When V_O with added N near the a-HfO$_2$/a-In$_3$GaZn$_2$O$_8$ interface (in the amorphous In$_3$GaZn$_2$O$_8$, 0.5 Å away from interface 2) is calculated with TASK (remark: one site in one model; a metastable level in HSE06; the glass itself may hold the carrier; includes a wider rearrangement of the stack; the same calculation in HSE06 missed its lab check), the trap energy E$_T$ − E$_V$ for the +4/+3 transition, with respect to the a-In$_3$GaZn$_2$O$_8$ valence band is 0.84 eV.
When one Ne atom in a-LaAlO$_3$ (at one cell's bottleneck, in a ring of 2 Al, 2 La and 4 O atoms, centred 1.15 Å from the nearest atom of the undisturbed glass, closest contact Ne to O 2.33 Å) is calculated with r2SCAN+rVV10 (remark: not checked against measurements; a learned potential made the glass; bonds of the glass change; the top is approximate, as no saddle converged), the permeation barrier (highest point on the lowest-barrier path through the glass, relative to the free gas) is 1.80 eV, the E$_{TS}$ − E$_{min}$ for diffusion (TS: highest point of the easiest path through the glass, min: lowest-energy site) is 1.46 eV and the zero-point energy correction to the permeation barrier is 0.04 eV.
We ran r2SCAN+rVV10 on the etch step (*O)2SiF2 + H(g) → (*O)SiF2• + *OH (H• breaking the Si-O back bond, from the O side; once the site has reacted with 1 HF) on a-SiO$_2$ (4.1 OH/nm²) (site with one Si having initial d(Si–F) = 1.57, 1.58 Å and d(Si–O) = 1.60, 1.61 Å, breaking the 1.61 Å bond, cell area 1.45 nm²) (remark: not checked against measurements; one patch of a glass that a learned potential made; one site of one small amorphous model; the surface is metastable, as it has a lower form) and found that its initial-state adsorption energy E$_{ad}$ (negative for binding) is -0.11 eV.
When (0001)-oriented wurtzite-type Zn$_{0.67}$Mg$_{0.33}$O between Hf(0001) electrodes at zero bias (8-cation-layer film, minority cations ordered in zigzag chains, hcp-Hf electrodes strained to the film lattice, monodomain) is calculated with r2SCAN+rVV10 (remark: this method missed its lab check; an interface reacted; a band edge is near the Fermi level in r2SCAN+rVV10, so carriers may spill into the film; includes any change in the interface's bonding), the Φ$_n$(P away from electrode) − Φ$_n$(P toward electrode) is -0.21 eV and the effective interfacial screening length is -0.011 Å.
We ran PBEsol on HSE06 geometries on Mg on Hf's site next to Ti on Hf's site in monoclinic HfO2 [P21/c] (charge -1, spin 1/2, about C1 symmetry, nucleus: O with 1 Mg at 2.16 Å and 2 Hf at 2.17 to 2.23 Å, with the most spin) (remark: this charge is never the stable one) and found that its isotropic hyperfine interaction with the oxygen-17 nucleus is -22.1 MHz, its electron–nuclear dipolar coupling constant T for ¹⁷O (A∥ = A$_{iso}$ + 2T) is -86.6 MHz, its ¹⁷O C$_Q$ is -9.42 MHz and its local spin population from Voronoi analysis is 0.592 electrons.
We ran binary-encounter-Bethe (BEB) theory on G0W0 levels//ωB97X-D3(BJ) on gaseous HfCl4(C2H4) (name: tetrachloro(ethylene)hafnium) (remark: not checked against measurements) and found that its electron-impact ionization rate constant (Maxwellian EEDF, T$_e$ = 2 eV) is 3.8e-16 m³/s, its electron-impact ionization rate constant (Maxwellian EEDF, T$_e$ = 3 eV) is 3.9e-15 m³/s, its electron-impact ionization rate constant (Maxwellian EEDF, T$_e$ = 5 eV) is 2.9e-14 m³/s and its electron-impact ionization rate constant (Maxwellian EEDF, T$_e$ = 10 eV) is 1.6e-13 m³/s.
When a phosphorus interstitial (P$_{i}$) in zinc blende indium monophosphide (charge 0, Cs symmetry, local vibrational mode: the 3rd highest of 3 found about its light atoms, mostly of atoms other than the defect's P, in a phonon gap) is calculated with HSE06 at r2SCAN's lattice (remark: its lab check passed, but had no case like this), the vibrational wavenumber in the harmonic approximation using a cell with 64 sites and a single k point is 255 cm^-1.
When Al(CH$_3$)$_3$* + ZrF$_4$* → Al(CH$_3$)$_3$F* + ZrF$_3$* over Al-terminated ZrAl$_3$(110) in the D0_23 structure is calculated with harmonic transition-state theory on r2SCAN+rVV10//rev-vdW-DF2 (remark: the same calculation in rev-vdW-DF2 missed its lab check on barriers; the barrier may be too low, as DFT didn't follow the whole path), the log10 of the forward rate constant in s⁻¹ at 200 °C, per site at unit coverages is -3.7, the log10 of the forward rate constant in s⁻¹ at 300 °C, per site at unit coverages is -0.6, the log10 of the forward rate constant in s⁻¹ at 400 °C, per site at unit coverages is 1.5 and the log10 of the site-normalized backward rate constant in s⁻¹ at unit coverages, 300 °C is 7.4.
When interstitial N next to a vacancy of Sc in ScSi [Cmcm] is calculated with DFT-r2SCAN (remark: not checked against measurements; probably only metastable against splitting into two defects), the formation energy relative to the most stable N site in the extreme Sc-rich limit, where a native defect has zero formation energy is 5.51 eV, the formation energy relative to the most stable N site in the extreme Si-rich limit, where a native defect has zero formation energy is 0.91 eV and the ΔE$_f$ relative to the most stable N site (midpoint chemical potentials) is 2.70 eV.
When COOH adsorbed on the (0001) surface of ruthenium precovered with 2.9 tmm per nm² (1.02 nm² cell, tmm: trimethylenemethane) is calculated with optB88-vdW//rev-vdW-DF2 (remark: the same calculation in rev-vdW-DF2 missed its lab check on clean surfaces), the formation energy taking H$_2$O(g), CH$_4$(g) and H$_2$(g) as reference states is 1.37 eV and the change in adsorption energy relative to the clean surface (positive = weaker binding) is 0.41 eV.
We ran r2SCAN+rVV10 on the reaction Al-O + H2 → Al-H + H-O of one molecule with one Al-O bond in a-Al$_2$SiO$_5$ (for one 1.74 Å Al–O linkage taken as typical, its target Al having 4 bonds to O and its leaving O bridging 3 Al at 100° and 129° to the linkage, with the molecule at the site before reaction) (remark: a learned potential made the glass) and found that its leaving-group distance d(Al–O_lg) at the attacked Al is 1.77 Å, its interatomic distance from the attacked Al center to the attacking H of the reacting molecule is 2.19 Å, its internuclear distance r between the attacking and transferred H atoms of the molecule is 0.74 Å and its r(leaving O···transferred H) is 2.07 Å.
When one yttrium atom adsorbed on the bare (001) face of β-phase Mo$_2$N is calculated with rev-vdW-DF2 (remark: the same calculation in r2SCAN+rVV10 missed its lab check on barriers), the E$_a$ for hopping along the fast-diffusion direction is 0.611 eV.